[rev-vdW-DF2] CoCp(CO)2 adsorbed on bare Pd(111), coverage 0.95 per nm², intact (remark: the same calculation in r2SCAN+rVV10 missed its lab check): E_ads (negative for stable adsorption) = -2.51 eV
[HSE06-D3//r2SCAN+rVV10] PH3 adsorbed on α-quartz SiO2(10-10) with 7.6 vicinal silanol groups per square nanometre, coverage 0.76 per nm², intact (remark: the same calculation in r2SCAN+rVV10 missed its lab check): E_ads (negative for stable adsorption) = -0.37 eV